First-principles data

We ran r²SCAN+D3(BJ) on rhombohedral ZrSHCl (space group R3m, No. 160) (+1.2% uniaxial strain parallel to [1$\bar{1}$00]) and found that its average strain perpendicular to the loading direction is -0.239 %.

We ran DFT (r2SCAN) on hexagonal-diamond Ge (space group P63/mmc) (-1.5% uniaxial strain along [1-100]) and found that its average strain perpendicular to the loading direction is 0.244 %.

When hexagonal Si$_{5}$C (space group P$\bar{6}$m2, No. 187) (-1% uniaxial strain parallel to [1$\bar{1}$00]) is calculated with DFT (r2SCAN), the average strain perpendicular to the loading direction is 0.222 %.

When Mg2CuGaSe4 (space group I-42m) (+0.8% uniaxial strain along [110]) is calculated with DFT (r2SCAN), the average strain perpendicular to the loading direction is -0.242 %.

When trigonal Mo$_{3}$SnS$_{7}$Te (space group P3m1, No. 156) (+0.5% uniaxial strain parallel to [1$\bar{1}$00]) is calculated with r²SCAN+D3(BJ), the average strain perpendicular to the loading direction is -0.098 %.

We ran DFT (r2SCAN) on tetragonal Al$_{4}$P$_{3}$As (space group I$\bar{4}$2m, No. 121) (+2.4% uniaxial strain parallel to [001]) and found that its average strain perpendicular to the loading direction is -0.756 %.

We ran DFT (r2SCAN) on quartz (SiO$_{2}$) (space group P3$_{2}$21, No. 154) (+1.5% uniaxial strain parallel to [0001]) and found that its average strain perpendicular to the loading direction is -0.154 %.

When hexagonal MoN (space group P6$_{3}$/mmc, No. 194) (+0.75% uniaxial strain parallel to [0001]) is calculated with DFT (r2SCAN), the average strain perpendicular to the loading direction is -0.183 %.

When rhombohedral Ga$_{2}$SeS (space group R3m, No. 160) (-0.5% uniaxial strain parallel to [1$\bar{1}$00]) is calculated with r²SCAN+D3(BJ), the average strain perpendicular to the loading direction is 0.120 %.

When AlB2-type VB$_{2}$ (-1.5% uniaxial strain parallel to [0001]) is calculated with DFT (r2SCAN), the average strain perpendicular to the loading direction is 0.232 %.

When ScInN2 (space group P3m1) (-1.5% uniaxial strain along [1-100]) is calculated with DFT (r2SCAN), the average strain perpendicular to the loading direction is 0.572 %.

We ran DFT (r2SCAN) on tetragonal CsK$_{4}$CuO$_{2}$Se (space group P4/mmm, No. 123) (+1.5% uniaxial strain parallel to [001]) and found that its average strain perpendicular to the loading direction is -0.380 %.

When tetragonal In$_{2}$Ga$_{2}$BAs$_{5}$ (space group I$\bar{4}$m2, No. 119) (+4.5% uniaxial strain parallel to [110]) is calculated with DFT (r2SCAN), the average strain perpendicular to the loading direction is -1.280 %.

We ran DFT (r2SCAN) on tetragonal ZnCdO$_{2}$ (space group P4/mmm, No. 123) (+1.2% uniaxial strain parallel to [001]) and found that its average strain perpendicular to the loading direction is -0.412 %.

We ran r²SCAN+D3(BJ) on HfSn2Se6 (space group R-3) (+3.6% uniaxial strain along [11-20]) and found that its average strain perpendicular to the loading direction is -0.978 %.

When tetragonal SiGe$_{9}$ (space group I$\bar{4}$m2, No. 119) (-1.6% uniaxial strain parallel to [110]) is calculated with hybrid DFT (HSE06), the average strain perpendicular to the loading direction is 0.429 %.

We ran r²SCAN+D3(BJ) on 1T-HfS$_{2}$ (+1% uniaxial strain parallel to [1$\bar{1}$00]) and found that its average strain perpendicular to the loading direction is -0.172 %.

We ran DFT (r2SCAN) on Ni5SiAs (space group P4/mmm) (+1% uniaxial strain along [001]) and found that its average strain perpendicular to the loading direction is -0.430 %.

We ran DFT (r2SCAN) on Ru (+2% uniaxial strain parallel to [1$\bar{1}$00]) and found that its average strain perpendicular to the loading direction is -0.442 %.

We ran DFT (r2SCAN) on 2H-SiC (space group P63mc) (-3% uniaxial strain along [0001]) and found that its average strain perpendicular to the loading direction is 0.264 %.

We ran DFT (r2SCAN) on hexagonal Co$_{3}$Si (space group P6$_{3}$/mmc, No. 194) (-1.2% uniaxial strain parallel to [0001]) and found that its average strain perpendicular to the loading direction is 0.289 %.

When MoSi2-type Au$_{2}$Al (space group I4/mmm, No. 139) (-0.8% uniaxial strain parallel to [110]) is calculated with DFT (r2SCAN), the average strain perpendicular to the loading direction is 0.290 %.

When tetragonal SrAuIn$_{2}$Ge (space group I4mm, No. 107) (+0.5% uniaxial strain parallel to [110]) is calculated with DFT (r2SCAN), the average strain perpendicular to the loading direction is -0.129 %.

We ran DFT (r2SCAN) on 2H-AgAlO$_{2}$ (+1% uniaxial strain parallel to [0001]) and found that its average strain perpendicular to the loading direction is -0.155 %.

We ran DFT (r2SCAN) on wurtzite ZnS (space group P63mc) (+1.2% uniaxial strain along [11-20]) and found that its average strain perpendicular to the loading direction is -0.360 %.

We ran DFT (PBEsol) on Mg3Zn2S3Se2 (space group R3m) (-2.25% uniaxial strain along [1-100]) and found that its average strain perpendicular to the loading direction is 0.756 %.

When trigonal In$_{3}$P$_{2}$As (space group P$\bar{3}$m1, No. 164) (-1% uniaxial strain parallel to [0001]) is calculated with DFT (r2SCAN), the average strain perpendicular to the loading direction is 0.307 %.

We ran DFT (r2SCAN) on tetragonal Ti$_{8}$Fe$_{2}$ZnCd (space group I4/mmm, No. 139) (+1.5% uniaxial strain parallel to [001]) and found that its average strain perpendicular to the loading direction is -0.480 %.

We ran DFT (r2SCAN) on tetragonal Mg$_{2}$HfZr$_{7}$Zn$_{2}$ (space group I4mm, No. 107) (+1% uniaxial strain parallel to [001]) and found that its average strain perpendicular to the loading direction is -0.402 %.

When Zr2PtS6 (space group P-3m1) (+1% uniaxial strain along [1-100]) is calculated with HSE06+D3, the average strain perpendicular to the loading direction is -0.201 %.

When tetragonal MgHgSn$_{2}$P$_{4}$ (space group I$\bar{4}$, No. 82) (+0.8% uniaxial strain parallel to [001]) is calculated with hybrid DFT (HSE06), the average strain perpendicular to the loading direction is -0.283 %.

We ran hybrid DFT (HSE06) on chalcopyrite CdGeP$_{2}$ (-1% uniaxial strain parallel to [001]) and found that its average strain perpendicular to the loading direction is 0.349 %.